## (001)-oriented tetragonal N2 Nb1 Ti1 surface (No. 141), 6.4 Å thick layer
optB86b-vdW results
remark: doubtful: it includes the strain energy of another functional's geometry
surface energy γ: 1.68 J m-2